Simulation summary

Formula & Symmetry & System & Theory & Calculated band gap [eV] \\
\hline
YLaO3 & P3m1, No. 156 & 3/3 superlattice & BEEF-vdW & 3.7 \\
IrSF & P3m1, No. 156 & - & GW (G0W0@r²SCAN) & 2.5 \\